DFT results

MgIn₂HfO₆ (space group #164), Sb-on-Mg substitution, sublattice concentration 1/4 by optB88-vdW (remark: doubtful: it includes the strain energy of another functional's geometry) → substitution energy 3.6 eV
Ti₃SnS₈, Sc-on-Ti substitution in a sheet, sublattice concentration 1/9 by r2SCAN+rVV10 (remark: doubtful: it includes the strain energy of another functional's geometry) → substitution energy -0.4 eV
HfTiS2Se2, Cl substituting for S in a sheet, 1 in 12 by MACE-MPA-0 (machine-learned potential) → substitution energy -1.0 eV
trirutile-type MgTa₂O₆, Ti-on-Ta substitution, sublattice concentration 1/8 by GGA-PBEsol → substitution energy 1.9 eV
Ge₂Sc₂Te₅ (space group #164), Hg-on-Sc substitution, sublattice concentration 1/8 by MACE-MPA-0 (machine-learned potential) (remark: doubtful: it includes the strain energy of another functional's geometry) → substitution energy 2.5 eV
In6P3As2Sb (space group P3m1), Sn substituting for As (site 2 of 2), 1 in 6 by GGA-PBEsol (remark: doubtful) → substitution energy 1.2 eV
TaNb₂N₃ (space group #187), Bi-on-Nb substitution, biaxial ε_∥ = +1.5% on (0001), doping level 1/8 by vdW-DF-cx (remark: doubtful: it includes the strain energy of another functional's geometry) → substitution energy 7.2 eV
InAlO₃ (space group #155), Si-on-In substitution, sublattice concentration 1/8 by PBE+D3(BJ) (remark: doubtful: it includes the strain energy of another functional's geometry) → substitution energy -1.3 eV
Ba₂TiNbO₆ (space group #65), P-on-O substitution (next to 2 Ti), sublattice concentration 1/18 by r²SCAN → substitution energy 6.1 eV
Ti₂NbN₃ (space group #139), vanadium-on-Nb substitution, sublattice concentration 1/5 by r²SCAN → substitution energy -0.1 eV
ordered Zr₀.₄Ti₀.₆N (space group #166), Hf-on-Zr substitution, sublattice concentration 1/8 by GGA-PBEsol → substitution energy 0.0 eV
KAlF₄ (space group #119), Pb-on-K substitution, sublattice concentration 1/8 by PBE+D3(BJ) (remark: doubtful: it includes the strain energy of another functional's geometry) → substitution energy 4.7 eV
ordered Ga₀.₅Al₀.₅P (space group #156), Pb-on-Al substitution (site 2 of 3), sublattice concentration 1/9 by DFT-LDA (remark: doubtful: it includes the strain energy of another functional's geometry) → substitution energy 2.6 eV
stishovite (SiO2) (space group P42/mnm), Ag substituting for Si, 1 in 8 by GGA-PBE (remark: doubtful: it includes the strain energy of another functional's geometry) → substitution energy 10.6 eV
MAX-phase Zr₂InN, Ge-on-In substitution, sublattice concentration 1/8 by PET-OMAD-S (machine-learned potential) → substitution energy -0.2 eV
HfZr2CN2 (space group P-3m1), S substituting for C, 1 in 4 by PET-MAD-S 1.6 (machine-learned potential) → substitution energy 0.3 eV